Crystal & Symmetry & Case & Method & Remark & Result \\
\hline
AuIrTi₄(101) surface & P4/mmm, #123 & thickness t = 11.6 Å & GGA-PBEsol & - & surface energy per unit area 2.3 J/m2 \\
CsLiCdO2 & C2/m & neutral H interstitial, 30-atom cell & mTASK & doubtful & total magnetization of the cell 1 μ_B \\
NiPt₃(112̄0) surface & R3̄m, #166 & thickness t = 8.2 Å & r²SCAN & - & net magnetic moment μ 0.6 μB/atom \\
Mg2SeTe & R-3m & neutral Mg vacancy, 52-atom cell & HSE & - & calculated largest energy gap near the Fermi level 1.181 eV; calculated ε(lowest unoccupied) − ε(highest occupied) 0.000 eV \\
Pd₄RuTi₃(110) surface & P4/mmm, #123 & thickness t = 9.0 Å & BEEF-vdW & doubtful: it includes the strain energy of another functional's geometry & surface energy per unit area 1.7 J/m2 \\
Ru₃W(100) surface & I4/mmm, #139 & thickness t = 3.8 Å & GGA-PBEsol & - & surface energy per unit area 3.4 J/m2 \\
ZnCdMg₂Te₄ & Cm, #8 & Mg_{Cd}⁰ center, 32-site supercell, all Δμ = 0 relative to the elemental phases & LAK & doubtful: it includes the strain energy of another functional's geometry & defect formation energy -0.7 eV \\
CdMg₂CaSe₄ & I4/mmm, #139 & - & r²SCAN & - & formation energy per atom -1.4 eV/atom \\